Calculated properties

At the GGA-PBEsol level, Cd2Zn2S3Se (P3m1) shows a hole eff. mass (directional harmonic avg.) of 0.307 m0, a Voigt–Reuss–Hill shear modulus of 22.33 GPa, an E_Hill of 60.12 GPa, a single-crystal elastic constant C11 of 93.60 GPa and a single-crystal elastic constant C12 of 50.84 GPa. According to mBJ, CdHgZn₃Se₅ (Imm2) has a hole eff. mass (directional harmonic avg.) of 0.393 m0. According to r²SCAN, NaCP (Cm) (at 0.5 GPa) (remark: doubtful) has a hole eff. mass (directional harmonic avg.) of 1.664 m0. At the SCAN level, a nanosheet of ScAlCl₆ (under an in-plane biaxial strain of +1.5%) (remark: doubtful) shows a hole eff. mass (directional harmonic avg.) of 1.600 m0.